Calculated properties

When the etch step H2O2(g) → H2O (near the surface, with no covalent bond to it) + O (on its neighbour Si and a further Si), with the surface's Si-Si parted (the first reaction of H2O2 near the Si-Si back bond of (*Ge)(*Si)(*SiH)SiH; Ge in place of one of the site's Si neighbours) on H-terminated Si(100)-(2×1), one H per dimer atom (1.18 nm² surface cell) is calculated with transition-state theory on rev-vdW-DF2//r²SCAN+rVV10 (remark: r2SCAN+rVV10 missed its lab check on barriers; another bond may react more easily), the log10 of the rate of crossing the barrier in s⁻¹ (from the gas at 1 Torr, per free site, 25 °C) is -3.4, the log10 of the rate of crossing the barrier in s⁻¹ (from the gas at 1 Torr, per free site, 250 °C) is -1.0, the log10 of the rate of crossing the barrier in s⁻¹ (from the gas at 1 Torr, per free site, 600 °C) is 0.5, the log10 of the rate constant of crossing the barrier in s⁻¹ (from the adsorbed state, 25 °C) is 2.8, the log10 of the rate constant of crossing the barrier in s⁻¹ (from the adsorbed state, 250 °C) is 6.7 and the log10 of the rate constant of crossing the barrier in s⁻¹ (from the adsorbed state, 600 °C) is 8.8.

When the reaction SiH3Cl(g) → SiH2Cl* + H* (dissociative adsorption) at neighbouring atoms of two dimers in one row (bare Ge and bare Ge) on clean Ge(001)-(2×1) surface (2.56 nm² surface cell) is calculated with transition-state theory on r²SCAN+rVV10 (remark: this method missed its lab check on barriers), the log10 of the rate of crossing the barrier in s⁻¹ (from the gas at 1 Torr, per free site, 300 °C) is 0.5, the log10 of the rate of crossing the barrier in s⁻¹ (from the gas at 1 Torr, per free site, 400 °C) is 0.7, the log10 of the rate of crossing the barrier in s⁻¹ (from the gas at 1 Torr, per free site, 500 °C) is 0.8, the log10 of the rate constant of crossing the barrier in s⁻¹ (from the adsorbed state, 300 °C) is 7.7, the log10 of the rate constant of crossing the barrier in s⁻¹ (from the adsorbed state, 400 °C) is 8.3 and the log10 of the rate constant of crossing the barrier in s⁻¹ (from the adsorbed state, 500 °C) is 8.7.

We ran transition-state theory on HSE06-D3(BJ)//r²SCAN+rVV10 on the etch step (*O)Si(CH3)3 + COF2(g) → (*O)SiF(CH3)2 + CH3(COF)(g) (COF2 replacing CH3) on α-cristobalite SiO2(101) with 2.4 OSiMe3 and 2.4 OH per nm² (1.63 nm² cell) (remark: r2SCAN+rVV10 missed its lab check on barriers; the saddle may be that of another motion) and found that its log10 of the rate of crossing the barrier in s⁻¹ (from the gas at 1 Torr, per free site, 25 °C) is -24.4, its log10 of the rate of crossing the barrier in s⁻¹ (from the gas at 1 Torr, per free site, 250 °C) is -13.9, its log10 of the rate of crossing the barrier in s⁻¹ (from the gas at 1 Torr, per free site, 600 °C) is -8.1, its log10 of the rate constant of crossing the barrier in s⁻¹ (from the adsorbed state, 25 °C) is -17.5, its log10 of the rate constant of crossing the barrier in s⁻¹ (from the adsorbed state, 250 °C) is -5.4 and its log10 of the rate constant of crossing the barrier in s⁻¹ (from the adsorbed state, 600 °C) is 1.0.

We ran transition-state theory on rev-vdW-DF2//r²SCAN+rVV10 on the reaction Ga(CH3)3(g) + NH2* → NH(Ga(CH3)2)* + CH4(g) (exchange with a surface group; the two bonds swap partners) at a surface Ga atom on otherwise H-covered GaN(0001) (H on three top atoms in four, a neighbouring Ga bears H, 1.05 nm² cell) (remark: not checked against measurements; other bonds change too; the surface rearranged as it relaxed) and found that its log10 of the rate of crossing the barrier in s⁻¹ (from the gas at 1 Torr, per free site, 700 °C) is -2.3, its log10 of the rate of crossing the barrier in s⁻¹ (from the gas at 1 Torr, per free site, 900 °C) is -1.8 and its log10 of the rate of crossing the barrier in s⁻¹ (from the gas at 1 Torr, per free site, 1100 °C) is -1.4.

We ran transition-state theory on RPBE//r²SCAN+rVV10 on the etch step (*Ge)(*Si)SiCl2 + HCl(g) → (*Si)SiCl3 + *GeH (HCl breaking the Si-Ge back bond; once the site has reacted with 1 HCl) on Si0.5Ge0.5(100)-(2×1) surface, each dimer atom capped by one Cl (1.22 nm² surface cell) (remark: r2SCAN+rVV10 missed its lab check on barriers; includes the strain of a crowded layer; one random arrangement of the alloy) and found that its log10 of the rate of crossing the barrier in s⁻¹ (from the gas at 1 Torr, per free site, 25 °C) is -32.6, its log10 of the rate of crossing the barrier in s⁻¹ (from the gas at 1 Torr, per free site, 250 °C) is -17.6 and its log10 of the rate of crossing the barrier in s⁻¹ (from the gas at 1 Torr, per free site, 600 °C) is -9.4.

When the etch step *Hf + *OH + HBr(g) → *Hf-Br + H2O(g) (HBr turning OH into H2O) on aminated monoclinic HfO2 (001), bearing 3.8 bridging NH2 per nm² and 3.8 bridging OH per nm² (1.06 nm² surface cell) is calculated with transition-state theory on ωB97M-V//r²SCAN+rVV10 (remark: not checked against measurements; a lower path may exist; the products lie above the transition state; the surface is metastable, as it has a lower form), the log10 of the rate of crossing the barrier in s⁻¹ (from the gas at 1 Torr, per free site, 25 °C) is 3.7, the log10 of the rate of crossing the barrier in s⁻¹ (from the gas at 1 Torr, per free site, 250 °C) is 3.1, the log10 of the rate of crossing the barrier in s⁻¹ (from the gas at 1 Torr, per free site, 600 °C) is 2.9, the log10 of the rate constant of crossing the barrier in s⁻¹ (from the adsorbed state, 25 °C) is 10.4 and the log10 of the rate constant of crossing the barrier in s⁻¹ (from the adsorbed state, 250 °C) is 11.2.

When the ligand transfer F* + Hacac → acac* + HF, which hands acac to a top Y atom (originally bonded to 8 F) on YF3(010) (1.66 nm² surface cell) is calculated with transition-state theory on RPBE//r²SCAN+rVV10 (remark: r2SCAN+rVV10 missed its lab check on barriers; the products lie above the transition state), the log10 of the rate of crossing the barrier in s⁻¹ (from the gas at 1 Torr, per free site, 250 °C) is -6.8 and the log10 of the rate of crossing the barrier in s⁻¹ (from the gas at 1 Torr, per free site, 350 °C) is -5.8.

We ran transition-state theory on r²SCAN+rVV10 on the reaction O-GaMe2* + H2O → O-GaMe(OH)* + CH4 (co-reactant's ligand exchange; following O-H* + GaMe3 → O-GaMe2* + CH4; the grafted Ga is bonded to one O and one OH of the surface) on hydroxylated β-Ga2O3(010), with 5.8 terminal OH and 5.8 bridging OH per nm² (1.37 nm² cell) (remark: this method missed its lab check on barriers) and found that its log10 of the rate of crossing the barrier in s⁻¹ (from the gas at 1 Torr, per free site, 200 °C) is 2.6, its log10 of the rate of crossing the barrier in s⁻¹ (from the gas at 1 Torr, per free site, 300 °C) is 2.4, its log10 of the rate of crossing the barrier in s⁻¹ (from the gas at 1 Torr, per free site, 400 °C) is 2.3, its log10 of the rate constant of crossing the barrier in s⁻¹ (from the adsorbed state, 100 °C) is 2.3, its log10 of the rate constant of crossing the barrier in s⁻¹ (from the adsorbed state, 200 °C) is 4.5 and its log10 of the rate constant of crossing the barrier in s⁻¹ (from the adsorbed state, 300 °C) is 5.9.

When the reaction PH3(g) → PH2* + H* (dissociative adsorption) at the two atoms of one dimer (bare Si and bare Si) on clean Si(001)-2×1 with a single C atom at the nearest non-bonded equivalent surface site (2.36 nm² surface cell) is calculated with transition-state theory on rev-vdW-DF2//r²SCAN+rVV10 (remark: r2SCAN+rVV10 missed its lab check on barriers), the log10 of the rate of crossing the barrier in s⁻¹ (from the gas at 1 Torr, per free site, 600 °C) is 4.6, the log10 of the rate of crossing the barrier in s⁻¹ (from the gas at 1 Torr, per free site, 800 °C) is 4.2, the log10 of the rate of crossing the barrier in s⁻¹ (from the gas at 1 Torr, per free site, 1000 °C) is 4.0, the log10 of the rate constant of crossing the barrier in s⁻¹ (from the adsorbed state, 400 °C) is 8.1, the log10 of the rate constant of crossing the barrier in s⁻¹ (from the adsorbed state, 600 °C) is 9.1 and the log10 of the rate constant of crossing the barrier in s⁻¹ (from the adsorbed state, 800 °C) is 9.8.

When the reaction Zn(CH3)2(g) + H* → ZnCH3* + CH4(g) (exchange with a surface group; the molecule's C atom bonds to the surface group's H atom, and the rest of the molecule stays on the surface) at a surface P atom on H-covered InP(001)-2×2 (1 H/dimer, cell area 1.39 nm²) is calculated with transition-state theory on ωB97M-V//r²SCAN+rVV10 (remark: not checked against measurements), the log10 of the rate of crossing the barrier in s⁻¹ (from the gas at 1 Torr, per free site, 400 °C) is -4.3, the log10 of the rate of crossing the barrier in s⁻¹ (from the gas at 1 Torr, per free site, 550 °C) is -3.1, the log10 of the rate of crossing the barrier in s⁻¹ (from the gas at 1 Torr, per free site, 700 °C) is -2.3, the log10 of the rate constant of crossing the barrier in s⁻¹ (from the adsorbed state, 400 °C) is 2.1, the log10 of the rate constant of crossing the barrier in s⁻¹ (from the adsorbed state, 550 °C) is 4.0 and the log10 of the rate constant of crossing the barrier in s⁻¹ (from the adsorbed state, 700 °C) is 5.3.

When the reaction N-H* + SiH4 → N-SiH3* + H2 (first ligand exchange) on β-Si3N4(0001) with 6.0 NH2 and 6.0 NH per nm² (1.50 nm² cell) is calculated with transition-state theory on HSE06-D3(BJ)//r²SCAN+rVV10 (remark: r2SCAN+rVV10 missed its lab check on barriers), the log10 of the rate of crossing the barrier in s⁻¹ (from the gas at 1 Torr, per free site, 100 °C) is -12.1, the log10 of the rate of crossing the barrier in s⁻¹ (from the gas at 1 Torr, per free site, 200 °C) is -9.1, the log10 of the rate of crossing the barrier in s⁻¹ (from the gas at 1 Torr, per free site, 300 °C) is -7.1, the log10 of the rate of crossing the barrier in s⁻¹ (from the gas at 1 Torr, per free site, 400 °C) is -5.6, the log10 of the rate constant of crossing the barrier in s⁻¹ (from the adsorbed state, 100 °C) is -6.0 and the log10 of the rate constant of crossing the barrier in s⁻¹ (from the adsorbed state, 200 °C) is -2.4.

When the ligand transfer O* + CF4 → O-CF3* + F*, which hands F to a top Mo atom (originally bonded to 6 O) on bare (010) face of alpha-phase MoO3 (1.29 nm² surface cell) is calculated with transition-state theory on rev-vdW-DF2//r²SCAN+rVV10 (remark: not checked against measurements; the slab may be too thin), the log10 of the rate of crossing the barrier in s⁻¹ (from the gas at 1 Torr, per free site, 150 °C) is -32.4, the log10 of the rate of crossing the barrier in s⁻¹ (from the gas at 1 Torr, per free site, 250 °C) is -25.8 and the log10 of the rate of crossing the barrier in s⁻¹ (from the gas at 1 Torr, per free site, 350 °C) is -21.2.

We ran transition-state theory on HSE06-D3(BJ)//r²SCAN+rVV10 on the ligand transfer O* + CCl4 → O-CCl3* + Cl*, which hands Cl to a top In atom (originally bonded to 5 O) on clean In2O3(111) surface of the bixbyite phase (1.78 nm² surface cell) (remark: not checked against measurements; a lower path may exist; the ligand ends on another atom) and found that its log10 of the rate of crossing the barrier in s⁻¹ (from the gas at 1 Torr, per free site, 150 °C) is 1.0, its log10 of the rate of crossing the barrier in s⁻¹ (from the gas at 1 Torr, per free site, 250 °C) is 1.2, its log10 of the rate of crossing the barrier in s⁻¹ (from the gas at 1 Torr, per free site, 350 °C) is 1.4, its log10 of the rate constant of crossing the barrier in s⁻¹ (from the adsorbed state, 150 °C) is 2.5, its log10 of the rate constant of crossing the barrier in s⁻¹ (from the adsorbed state, 250 °C) is 4.6 and its log10 of the rate constant of crossing the barrier in s⁻¹ (from the adsorbed state, 350 °C) is 5.9.

We ran transition-state theory on rev-vdW-DF2//r²SCAN+rVV10 on the ligand transfer F* + CCl4 → Cl* + CFCl3, which hands Cl to a top Al atom (originally bonded to 6 F) on α-AlF3(01-12) at its sixfold site (1.92 nm² cell) (remark: r2SCAN+rVV10 missed its lab check on barriers; a higher saddle may lie on the way; the barrier may be largely the molecule's release from another site; the saddle may be that of another motion) and found that its log10 of the rate of crossing the barrier in s⁻¹ (from the gas at 1 Torr, per free site, 150 °C) is -2.0, its log10 of the rate of crossing the barrier in s⁻¹ (from the gas at 1 Torr, per free site, 250 °C) is -1.3, its log10 of the rate of crossing the barrier in s⁻¹ (from the gas at 1 Torr, per free site, 350 °C) is -0.8, its log10 of the rate constant of crossing the barrier in s⁻¹ (from the adsorbed state, 150 °C) is 4.1, its log10 of the rate constant of crossing the barrier in s⁻¹ (from the adsorbed state, 250 °C) is 5.7 and its log10 of the rate constant of crossing the barrier in s⁻¹ (from the adsorbed state, 350 °C) is 6.9.